the cobalt technetium iodide CoTcI6 [R3] was studied in r²SCAN+U+rVV10, where its volume equals 35 Å³/atom.

the lithium copper fluoride LiCu2F6 [C2] was studied in r2SCAN, where its magnetisation equals 0.39 T.

Within r2SCAN, the vanadium aluminum boride V2AlB2 [Cmmm] is found to have a formation energy of -0.7 eV/atom.

Within r2SCAN, PdInSn2 [Cmce] is found to have a density of 8.43 g/cm³, an energy above competing phases of 60 meV/atom, a cohesive energy of 3.52 eV/atom and a states at Fermi level of 0.28 per eV per atom.

the copper gallium fluoride CuGaF6 [R-3] was studied in PBE, where its density equals 4.25 g/cm³, its energy above competing phases equals 20 meV/atom and its cohesive energy equals 3.57 eV/atom.

HPO3 [Pbcm] was studied in r²SCAN+D4, where its volume equals 10 Å³/atom.

Within r2SCAN, intermetallic RbNaAu [P4/nmm] is found to have a magnetic moment of 0.0 μB/atom.

Within r²SCAN+U, Cs2AuCrCl6 [I4/mmm] is found to have a largest atomic moment of 2.83 μB, a magnetisation of 0.00 T and a lead of parallel spins over the best other order of -16 meV per magnetic atom.

C15b CaMgNi4 was studied in r2SCAN, where its formation energy equals -0.1 eV/atom.

the lithium barium tantalum selenide LiBaTaSe4 [I-4] was studied in DD-r²SCANH with spin-orbit coupling, where its excess of the least direct gap over the band gap by DD-r2SCANH equals 0.00 eV.

K2ZnSiS4 [I-4] was studied in HSE06, where its calculated least direct gap equals 4.42 eV, its density equals 2.50 g/cm³ and its energy above competing phases equals 42 meV/atom.

the lithium iron hydride LiFeH2 [R-3m] was studied in r2SCAN, where its largest atomic moment equals 2.24 μB, its magnetisation equals 0.00 T, its size of the spin polarisation at Fermi level equals 0.0 % and its lead of parallel spins over the best other order equals -162.7 meV per magnetic atom.

K2Pb2TeSe2 [I212121] was studied in r²SCAN+rVV10, where its formation energy equals -0.9 eV/atom.

Within rev-vdW-DF2, KTe3 [Cmcm] is found to have a magnetic moment of 0.0 μB/atom.

perovskite SrHfS3 (gap: HSE06, wavelength: 450, thickness: 500) was studied in an independent-particle absorption spectrum (r²SCAN, shifted to HSE06's gap), where its calculated height of the onset of absorption above the band gap equals 0.06 eV, its refractive index at 450 nm equals 3.51 and its birefringence at 450 nm equals 0.103.

the potassium strontium molybdenum oxide KSrMo8O12 [P4/m] was studied in r2SCAN, where its volume equals 12 Å³/atom.

Within r²SCAN+rVV10, the sodium telluride NaTe [Pbam] is found to have a formation energy of -0.8 eV/atom. Measurements on NaTe (phase not stated) find a formation enthalpy of -173.3 kJ/mol.

Within r²SCAN+U, CoFe2GeO6 [R3] is found to have a calculated least direct gap of 2.19 eV.

NaSrP [F-43m] was studied in HSE06, where its calculated band gap equals 2.3 eV.

Within r²SCAN+rVV10, EuBeSiO4 [I-4] is found to have a formation energy of -3.2 eV/atom.

Within r2SCAN, intermetallic TaVCo2 [Fm-3m] is found to have a largest atomic moment of 1.53 μB, a magnetisation of 0.86 T, a size of the spin polarisation at Fermi level of 68 % and a lead of parallel spins over the best other order of 25 meV per magnetic atom.

Within r2SCAN, SrRuH3 [Pm-3m] is found to have a formation energy of -0.4 eV/atom.

Within r2SCAN, intermetallic Mg2CdBi2 [P-3m1] is found to have a magnetic moment of 0.0 μB/atom.

Within PBE, intermetallic Nb7Rh [Pm-3] is found to have a volume of 18 Å³/atom.

Sr2ThF8 [I4/mmm] was studied in PBE0, where its magnetic moment equals 0.0 μB/atom.

CuHS [P213] was studied in r2SCAN, where its magnetic moment equals 0.0 μB/atom.

Within PBEsol, the lithium titanium oxide Li3Ti4O9 [Amm2] is found to have a volume of 10 Å³/atom.

Within r²SCAN+U, the silver vanadium fluoride Ag2V2F15 [P-1] is found to have a calculated least direct gap of 0.40 eV.

Within r2SCAN, the iron cobalt boride FeCoB [P6222] is found to have a magnetic moment of 1.2 μB/atom.

Within r2SCAN, intermetallic TiWMoOs [F-43m] is found to have a density of 14.17 g/cm³, a cohesive energy of 6.94 eV/atom and a states at Fermi level of 0.267 per eV per atom.

intermetallic VMnCo2 [Fm-3m] was studied in r2SCAN, where its bulk modulus equals 189 GPa.

CsBiGeS4 [P21] was studied in r²SCAN+rVV10, where its magnetic moment equals 0.0 μB/atom.